Calculated properties

According to DFT-r2SCAN, intermetallic ZrPtIn₅ (space group P4/mmm) has a reflectivity (450 nm) of 55 %, a reflectivity (550 nm) of 57 %, a reflectivity (633 nm) of 54 % and a reflectivity (650 nm) of 56 %.

According to DFT-r2SCAN, sodium gold oxide (Na₃AuO₂) (space group Ibam) has a ΔE(VB1–VB2) of 0.83 eV.

At the r2SCAN+rVV10 level, La₂PS (space group R3̄m) shows a worst-axis resistivity scaling figure of merit ρ0 × λ of 20.3 ×10⁻¹⁶ Ω m².

At the DFT-r2SCAN level, copper palladium tin selenide (Cu₂PdSnSe₄) (space group I4̄2m) shows an occupation n_3d per Cu atom of 9.7, a Cu 3d-band center vs. EF (occupied states) of -2.47 eV, an occupation n_4d per Pd atom of 9.1, a Pd 4d-band center vs. EF (occupied states) of -2.44 eV, an occupation n_5s per Sn atom of 1.4 and a Sn 5s-band center vs. EF (occupied states) of -7.86 eV.

According to r2SCAN+rVV10, RbSnSe2S (space group P-1) has a G-modulus of 10.2 GPa, a Young's modulus E of 26.3 GPa, a lateral contraction ratio ν of 0.29, a density ρ of 4.35 g/cm3, a bulk modulus B of 14.5 GPa and a universal anisotropy of 5.5.

According to DFT-r2SCAN, intermetallic Mg₆In₂Sn (space group P4₂/mnm) has a density of states at the Fermi level of 0.43 per eV per atom.

According to DFT-r2SCAN, bismuth gallium oxide (BiGaO₃) (space group Pmc2₁) has a Vzz(Bi) of -34.9 ×10²¹ V/m², an electric field gradient asymmetry η at the bismuth nucleus of 0.40, a modulus of the bismuth nuclear quadrupole coupling e²Qq/h of 356 MHz, a highest pure quadrupole resonance frequency of bismuth of 58.5 MHz, a Vzz(Ga) of 3.25 ×10²¹ V/m² and an electric field gradient asymmetry η at the gallium nucleus of 0.29.

According to DFT-r2SCAN, Mn₃GeC (space group Pm3̄m) has a G-modulus of 61.6 GPa, a Young's modulus E of 153 GPa, a lateral contraction ratio ν of 0.24, a density ρ of 6.48 g/cm3, a bulk modulus B of 99.2 GPa and a universal anisotropy of 0.33.

At the DFT-r2SCAN level, intermetallic CaMg₆In₄ (space group P6̄m2) shows an ε″ (interband, 3 eV) of 9.1 and an ε″ (interband, 5 eV) of 2.0.

According to DFT-HSE06, Na4Pd3RhO8 (space group C2/m) has a calculated bandgap energy of 1.42 eV.

At the DFT-r2SCAN level, magnesium rhodium antimonide (Mg₆RhSb₂) (space group P6̄2m) shows a calculated bandgap energy of 0.00 eV.

According to DFT-r2SCAN, intermetallic HfNbZn₆ (space group P4/mmm) has a N_5d(EF) of Hf in states/(eV·Hf atom) of 1.43, a N_4d(EF) of Nb in states/(eV·Nb atom) of 1.20 and a N_3d(EF) of Zn in states/(eV·Zn atom) of 0.015.

At the r2SCAN+rVV10 level, cesium beryllium vanadium selenide (CsBeVSe₃) (space group Cmcm) shows a conduction-band density-of-states effective mass of 3.3 m_e, a NC (300 K) of 1.5e+20 cm⁻³, a splitting between the lowest CB and the next like-spin CB of 0.97 eV, a hole effective mass mp* of 1.0 m_e, an effective hole mass for density of states calculations of 2.0 m_e and a Nv at room temperature of 7.3e+19 cm⁻³.

At the DFT-r2SCAN level, intermetallic Ti₃Zn₅ (space group I4/mmm) shows an occupation n_3d per Ti atom of 3.3, a Ti 3d-band center vs. EF (occupied states) of -1.59 eV, an occupation n_3d per Zn atom of 9.9 and a Zn 3d-band center vs. EF (occupied states) of -7.51 eV.

At the r2SCAN+U level, calcium zinc vanadium fluoride (CaZnVF₆) (space group P3̄1c) shows a heat of formation of -3.26 eV/atom.

At the DFT-r2SCAN level, strontium calcium silicide (Sr₂CaSi₂) (space group Immm) shows a Si–Si nearest-neighbor distance of 2.55 Å, a shortest Ca–Si bond length of 3.11 Å and a shortest Sr–Si bond length of 3.28 Å.